{"formula": "tetragonal Rb2AgAuH6 (rubidium silver gold hydride)", "sg": "I4/mmm", "case": "neutral Ag-site vacancy, 40-atom supercell, elemental reference states", "xc": "r2SCAN+D3(BJ)", "defect formation energy [eV]": 1.6}
{"formula": "Pd3Te8", "sg": "R-3", "case": "neutral Pd-on-Te antisite (4-fold site), 33-atom cell, Pd-rich", "xc": "PET-OMAD-S (machine-learned potential)", "defect formation energy [eV]": 0.3}
{"formula": "YNi4Sb2", "sg": "P42/mnm", "case": "neutral Y vacancy, 28-atom cell, from the pure elements", "xc": "TM", "remark": "doubtful: it includes the strain energy of another functional's geometry", "defect formation energy [eV]": 3.2}
{"formula": "tetragonal CaRh2GaGe (calcium rhodium gallium germanide)", "sg": "I4mm", "case": "neutral Rh-site vacancy, 25-atom supercell, elemental reference states", "xc": "MACE-MPA-0 (machine-learned potential)", "defect formation energy [eV]": 1.7}
{"formula": "Sn3GeS4Se4", "case": "neutral antisite S on the Se sublattice (site 3 of 4) in a sheet, 36-atom supercell, elemental reference states", "xc": "HSE06", "defect formation energy [eV]": -0.1}
{"formula": "hexagonal Ta-Ni-Zn compound TaNi6Zn", "sg": "P-6m2", "case": "neutral antisite Zn on the Ni sublattice (site 1 of 2), 24-atom supercell, elemental reference states", "xc": "r2SCAN+rVV10", "defect formation energy [eV]": 0.1}
{"formula": "cubic Zr-Cu-Ga compound ZrCuGa", "sg": "F-43m", "case": "neutral antisite Zr on the Ga sublattice, 48-atom supercell, elemental reference states", "xc": "PET-MAD-S 1.6 (machine-learned potential)", "defect formation energy [eV]": 3.0}
{"formula": "Ti5TaIr2", "sg": "P-4m2", "case": "neutral Ti vacancy (site 1 of 2), 32-atom cell, from the pure elements", "xc": "vdW-DF-cx", "remark": "doubtful: it includes the strain energy of another functional's geometry", "defect formation energy [eV]": 3.2}